Computed values

- C1 Si2 in P3m1: PBEsol electronic density of states near the Fermi level (within about 0.2 eV) 0.202 states/eV per atom
- chalcopyrite copper indium selenide, uniaxial [001] strain of -3%, laterally clamped: PBE strain energy Es 5.211 meV per atom, σ_uniaxial (tensile > 0) -2.228 GPa
- Ag2 Bi1 O6 P1 in R3, -2.4% uniaxial deformation along [0001]: SevenNet-l3i5 (machine-learned potential) V/N 13 Å3/atom
- C6 Gd1 Ru12 in R-3m: PBE+U V/N 12 Å3/atom
- Al1 As2 Cu1 P2 in C2: PET-MAD-S 1.6 (machine-learned potential) V/N 19 Å3/atom
- Al2 As1 Sb1 in P3m1: SCAN electron band mass 0.13 m_e
- S1 Te4 Zn5 in R3m, (0001) in-plane biaxial strain of +2.4%: Stillinger-Weber (force field) V/N 27 Å3/atom
- Mo1 Nb1 in Cmm2: PET-OMat-S (machine-learned potential) formation energy from the elements 0.0 eV per atom
- Ge4 Hf1 N8 Si1 in R3m: PBEsol electron band mass 0.27 m_e
- C1 Ge2 Sn1 Zr2 in I-4m2: LAK calculated bandgap 0.0 eV
- KCl (muriate of potash): PBE a 6.382 Å, mass density 1.905 g/cm³, nearest-neighbor distance averaged over all atoms 3.191 Å, minimum first-shell distance around K 3.191 Å, longest center-to-vertex distance in the K coordination polyhedron 3.191 Å [observed: a = 6.293 Å (cubic), density 1.989 g/cm³ (NaCl structure, 298 K, X-ray density, X-ray diffraction)]
- Cd2AsCl in R-3m: PET-OMat-S (machine-learned potential) V/N 25 Å3/atom
- C1 Hf1 N3 Ti3 in Amm2, (100) in-plane biaxial strain of +0.75%: LDA electronic density of states near the Fermi level (within about 0.2 eV) 0.377 states/eV per atom
- CaCdS2O8 in Amm2: LDA calculated Eg (direct) 3.975 eV
- Br2 H4 Mn1 O2 in C2/m, uniaxial [010] strain of +3%, laterally clamped: HSE06 (remark: not the ground state) net spin moment 0.6 μ_B/atom
- N8 Nb3 Ti4 Zr1 in R3m, pressure: 20 GPa: LDA V/N 9 Å3/atom